DFT results

Crystal  Space group  Case  Method  Result
anticotunnite lithium oxide  -  -  GLLB-SC  hole mass (harmonic mean over directions) 1.612 m_e
V₅Tl  Cmmm, No. 65  -  hybrid DFT (HSE06)  lowest optical phonon at the zone centre (negative if imaginary) 118.7 cm⁻¹
ZnSnO₂  Pmmn, No. 59  -  SevenNet-0 (machine-learned potential)  lowest optical phonon at the zone centre (negative if imaginary) -60.67 cm⁻¹
Mg₅Zr₄  I4/mmm, No. 139  (110) biaxial strain, ε_∥ = +2%, ε_⊥ = 0  hybrid DFT (HSE06)  density of states within about 0.2 eV of the Fermi level 0.469 states/eV per atom; energy relative to the unstrained cell 7.517 meV/atom; mean in-plane stress, positive in tension 2.553 GPa
RhNi6Ag  P4/mmm  -  PET-OMat-S (machine-learned potential)  energy of formation 0.11 eV/atom
Sn₆Pb₅Si₅  P3m1, No. 156  -  DFT (r2SCAN)  energy of formation 0.29 eV/atom
CdZn₄S₂Se₃  R3m, No. 160  biaxial ε_∥ = -2.4%, (0001) plane  hybrid DFT (HSE06)  lattice constant a 3.917 Å; lattice constant c 50.12 Å; density 5.050 g/cm³; mean distance to the nearest neighbour 2.395 Å; shortest distance from Zn to its first shell of neighbours 2.331 Å; longest distance from Zn to its first shell of neighbours 2.460 Å
MgV₂O₅  Cmcm, No. 63  [001], [100] shear strain component = +3.38%  PBEsol+SOC  largest spin moment on one atom 0.985 μB; largest orbital moment on one atom, in size 0.027 μB